DFT results

Nb2TeS2 [Cm] was studied in DFT-LDA (remark: doubtful: it includes the strain energy of another functional's geometry), where its alloy formation enthalpy from the C2/m parent compounds Nb$_{2}$Te$_{3}$ and Nb$_{2}$S$_{3}$ equals 70.89 meV atom⁻¹. Within GGA-PBEsol, monoclinic ordered Nb$_{2}$Te$_{2.5}$S$_{0.5}$ [Cm] (remark: doubtful: the cell and its end members may not have kept one structure) is found to have an alloy formation enthalpy from the C2/m parent compounds Nb$_{2}$Te$_{3}$ and Nb$_{2}$S$_{3}$ of 48.2 meV atom⁻¹.